Simulation summary

ωB97M-V/SMD//B3LYP-D4 with no outer waters predicts that Cu(NH3)2(H2O)4³⁺ (aq) (octahedral, S = 1) has a Wiberg bond order from Cu to ammonia of 0.37, a lowest Wiberg bond order from Cu to water of 0.16 and a highest Wiberg bond order from Cu to water of 0.24.